1. tetragonal SnMg14Se16 (No. 139), interstitial Ag (Ag_i): r2SCAN+rVV10 partial atomic volume of a single added Ag atom 8.0 Å³, change in total magnetic moment of the cell on adding one Ag atom 0.67 μB
2. triclinic SnIn10CdTe12Se6 (No. 1), interstitial Ag (Ag_i): r2SCAN+rVV10 partial atomic volume of a single added Ag atom 22.0 Å³, change in total magnetic moment of the cell on adding one Ag atom 0.00 μB
3. tetragonal VNa3Se4 (No. 122), interstitial Ag (Ag_i): r2SCAN+rVV10 partial atomic volume of a single added Ag atom 22.3 Å³, change in total magnetic moment of the cell on adding one Ag atom 1 μB
4. monoclinic In5Mg3TlTe12 (No. 5), interstitial Ag (Ag_i): r2SCAN+rVV10 partial atomic volume of a single added Ag atom 28.5 Å³, change in total magnetic moment of the cell on adding one Ag atom 0.00 μB
5. tetragonal In4Se5S (No. 119), interstitial Ag (Ag_i): r2SCAN+rVV10 partial atomic volume of a single added Ag atom 12.6 Å³, change in total magnetic moment of the cell on adding one Ag atom 0.00 μB
6. monoclinic Cr6ScLu3O24 (No. 5), interstitial Ag (Ag_i): r2SCAN partial atomic volume of a single added Ag atom 4.9 Å³, change in total magnetic moment of the cell on adding one Ag atom 0.81 μB
7. orthorhombic SnCd4Mg10Te16 (No. 44), interstitial Ag (Ag_i): r2SCAN+rVV10 partial atomic volume of a single added Ag atom 33.0 Å³, change in total magnetic moment of the cell on adding one Ag atom 0.66 μB
8. tetragonal Li3AsSe4 (No. 121), interstitial Ag (Ag_i): r2SCAN+rVV10 (remark: with one Li atom pushed out of its site) partial atomic volume of a single added Ag atom 21.6 Å³
9. rhombohedral SnIn4Se2S6 (No. 160), interstitial Ag (Ag_i): r2SCAN+rVV10 partial atomic volume of a single added Ag atom 18.3 Å³, change in total magnetic moment of the cell on adding one Ag atom 0.00 μB
10. In2Cr3O12 (R-3), interstitial Ag: r2SCAN partial atomic volume of a single added Ag atom -13.0 Å³, change in total magnetic moment of the cell on adding one Ag atom 0.98 μB
11. orthorhombic SnMg22Te24 (No. 38), interstitial Ag (Ag_i): r2SCAN partial atomic volume of a single added Ag atom 22.0 Å³, change in total magnetic moment of the cell on adding one Ag atom 0.00 μB
12. tetragonal Sn2InCd4Li8SbTe16 (No. 115), interstitial Ag (Ag_i): r2SCAN+rVV10 partial atomic volume of a single added Ag atom 16.0 Å³, change in total magnetic moment of the cell on adding one Ag atom 0.87 μB